{"formula": "Nb3Br8", "case": "sheet", "xc": "HSE06", "remark": "doubtful", "E_vac − EF [eV]": 4.48}
{"formula": "monoclinic Pt6Y2Si(110) surface", "sg": "C2/m", "case": "t_film = 9.5 Å", "xc": "r2SCAN", "E_vac − EF [eV]": 3.83}
{"formula": "orthorhombic AlInSr3Si2(010) surface", "sg": "Imm2", "case": "t_film = 9.5 Å", "xc": "PBEsol", "E_vac − EF [eV]": 3.15}
{"formula": "cubic PdRuP(110) surface", "sg": "F-43m", "case": "t_film = 7.8 Å", "xc": "r2SCAN", "E_vac − EF [eV]": 4.72}
{"formula": "cubic InZnPt(110) surface", "sg": "F-43m", "case": "t_film = 10.9 Å", "xc": "TM", "E_vac − EF [eV]": 4.33}
{"formula": "hexagonal Mo3BaSe3(0001) surface", "sg": "P6_3/m", "case": "t_film = 11.2 Å", "xc": "r2SCAN", "E_vac − EF [eV]": 3.12}
{"formula": "NbRh2Al", "sg": "P4/mmm", "case": "(110) surface, 6.1 Å film", "xc": "LDA", "E_vac − EF [eV]": 4.81}
{"formula": "LiLaAg2P2", "sg": "P-3m1", "case": "(10-10) surface, 3.7 Å film", "xc": "PBEsol", "remark": "doubtful", "E_vac − EF [eV]": 4.02}
{"formula": "HfZr2Ga2", "sg": "P4/mbm", "case": "(100) surface, 10.8 Å film", "xc": "PBEsol", "E_vac − EF [eV]": 3.77}
{"formula": "Mg2CuNiGe2", "sg": "Ibam", "case": "(010) surface, 18.5 Å film", "xc": "OFR2", "E_vac − EF [eV]": 3.73}
{"formula": "rhombohedral InCu2Ag2(10-11) surface", "sg": "R-3m", "case": "t_film = 7.5 Å", "xc": "PBEsol", "E_vac − EF [eV]": 4.16}
{"formula": "hexagonal SnInTi4C2(11-20) surface", "sg": "P-6m2", "case": "t_film = 6.2 Å", "xc": "HSE06", "E_vac − EF [eV]": 3.57}
{"formula": "orthorhombic Ni4Nb(001) surface", "sg": "Imma", "case": "t_film = 6.1 Å", "xc": "LDA", "E_vac − EF [eV]": 5.11}
{"formula": "orthorhombic In2PdZr(001) surface", "sg": "Cmcm", "case": "t_film = 10.4 Å", "xc": "MS1", "E_vac − EF [eV]": 4.08}
{"formula": "Y2AuAg3", "sg": "P4mm", "case": "(110) surface, 10.4 Å film", "xc": "r²SCAN+SOC", "E_vac − EF [eV]": 3.63}
{"formula": "monoclinic V2Te3", "sg": "C2/m", "case": "ultrathin sheet, 2 monolayers", "xc": "rVV10", "E_vac − EF [eV]": 4.76}
{"formula": "Zn5Cu4Pd", "case": "(110)-oriented film, slab thickness of about 8 Å", "xc": "r2SCAN", "E_vac − EF [eV]": 4.71}
{"formula": "orthorhombic CuBa2O3(100) surface", "sg": "Immm", "case": "t_film = 9.4 Å", "xc": "PBEsol", "E_vac − EF [eV]": 2.65}
{"formula": "MoRu2Ni2", "sg": "I4mm", "case": "(110) surface, 7.4 Å film", "xc": "HSE06", "E_vac − EF [eV]": 4.68}
{"formula": "trigonal Al3GaN3Sb", "sg": "P3m1", "case": "ultrathin sheet, number of layers: 1", "xc": "r2SCAN", "remark": "doubtful: the differences between the cells may be largely numerical noise or rounding", "E_vac − EF [eV]": 4.68}
{"formula": "tetragonal ZnCoIr2(110) surface", "sg": "P4mm", "case": "t_film = 3.8 Å", "xc": "PBEsol", "E_vac − EF [eV]": 5.06}
{"formula": "tetragonal MoV2O6(001) surface", "sg": "P4_2/mnm", "case": "t_film = 12.3 Å", "xc": "r2SCAN", "E_vac − EF [eV]": 4.29}
{"formula": "triclinic Pd13Si2(010) surface", "sg": "P-1", "case": "t_film = 12.0 Å", "xc": "r²SCAN+SOC", "E_vac − EF [eV]": 4.71}
{"formula": "tetragonal GeSiC(100) surface", "sg": "I4_1md", "case": "t_film = 10.0 Å", "xc": "PBEsol", "E_vac − EF [eV]": 4.67}